First-principles data

Within LC-ωPBE-D3(BJ)/SMD//B3LYP-D4, HF-mediated V–O bond scission in the V2O5 model cluster VO(OH)2-OVO(OH)2 in water (microsolvated by 3 additional H2O, etchant at 1 M, associative route (new group binds the metal first), not the lowest identified) (remark: this method missed its lab check; the metal has fewer neighbors than in many solids, so may react far more easily than its film; the metal may hold too few waters; ωB97M-V's barriers on metals are below measured ones; forms with a further bridge, which can be much lower, were left out) is found to have a Gibbs energy barrier at 25 °C (largest rise from the reactants or any minimum reached first) of 54.6 kJ/mol.